DFT results

Formula  Functional  Remark  log10(k_d/s⁻¹) for desorption at 200 °C  log10(k_d/s⁻¹) for desorption at 300 °C  log10(k_d/s⁻¹) for desorption at 400 °C
Al(CH3)3 adsorbed on Ru(10-15)  detailed balance with unit sticking on optB88-vdW//rev-vdW-DF2  the same calculation in rev-vdW-DF2 missed its lab check on binding energies; some starts fell apart, so it may be short-lived  -9.7  -5.0  -1.7
RuI3 adsorbed on Al-terminated RuAl(100)  detailed balance with unit sticking on r²SCAN+rVV10//rev-vdW-DF2  the same calculation in rev-vdW-DF2 missed its lab check on binding energies; some starts fell apart, so it may be short-lived  -36.9  -27.3  -20.6
NH3 adsorbed on Si-terminated IrSi(011) (axes b < a < c)  detailed balance with unit sticking on r²SCAN+rVV10//rev-vdW-DF2  the same calculation in rev-vdW-DF2 missed its lab check on binding energies  0.7  3.3  5.0
CH3CH(CH3)OH adsorbed on Al-terminated γ-TiAl(110)  detailed balance with unit sticking on rev-vdW-DF2  this method missed its lab check on binding energies  8.2  9.6  10.5
AlI_ads on copper (111)  detailed balance with unit sticking on r²SCAN+rVV10//rev-vdW-DF2  the same calculation in rev-vdW-DF2 missed its lab check on binding energies  -12.2  -7.3  -3.9
adsorbed AlF3 on Al-terminated Al3Ti(110)  detailed balance with unit sticking on optB88-vdW//rev-vdW-DF2  the same calculation in rev-vdW-DF2 missed its lab check on binding energies  -5.7  -1.8  0.9
SiH3N(CH3)2 adsorbed on W(110)  detailed balance with unit sticking on RPBE//rev-vdW-DF2  the same calculation in rev-vdW-DF2 missed its lab check on binding energies  -2.4  1.4  3.9
CH4 adsorbed on Al-terminated theta-CuAl2(001)  detailed balance with unit sticking on rev-vdW-DF2  this method missed its lab check on binding energies  11.3  11.4  11.4
Si3H8* on Si-terminated PtSi(011) (setting with b < a < c)  detailed balance with unit sticking on optB88-vdW//rev-vdW-DF2  the same calculation in rev-vdW-DF2 missed its lab check on binding energies  10.7  11.6  12.2
CH3NH2 adsorbed on Ir(111)  detailed balance with unit sticking on r²SCAN+rVV10//rev-vdW-DF2  the same calculation in rev-vdW-DF2 missed its lab check on binding energies  -0.5  2.5  4.6
AlCl adsorbed on Rh(211)  detailed balance with unit sticking on r²SCAN+rVV10//rev-vdW-DF2  the same calculation in rev-vdW-DF2 missed its lab check on binding energies; the slab's lower magnetic state isn't used  -33.4  -24.9  -18.9
HF_ads on molybdenum (110)  detailed balance with unit sticking on optB88-vdW//rev-vdW-DF2  the same calculation in rev-vdW-DF2 missed its lab check on binding energies  10.8  11.3  11.6
HI on N/Ti-terminated TiN(100)  detailed balance with unit sticking on r²SCAN+rVV10//rev-vdW-DF2  the same calculation in rev-vdW-DF2 missed its lab check on binding energies  10.5  11.1  11.6
C2H6 on Al/Rh-terminated RhAl(110)  detailed balance with unit sticking on r²SCAN+rVV10//rev-vdW-DF2  the same calculation in rev-vdW-DF2 missed its lab check on binding energies  11.2  11.6  11.9
MoOBr2 adsorbed on Mo/N-terminated β-Mo2N(001)  detailed balance with unit sticking on r²SCAN+rVV10//rev-vdW-DF2  the same calculation in rev-vdW-DF2 missed its lab check on binding energies; some starts fell apart, so it may be short-lived  -33.9  -24.7  -18.3
Al(CH2CHCH2)(C2H5)2 on Al/Ir-terminated IrAl(110)  detailed balance with unit sticking on optB88-vdW//rev-vdW-DF2  the same calculation in rev-vdW-DF2 missed its lab check on binding energies  -8.6  -3.6  0.0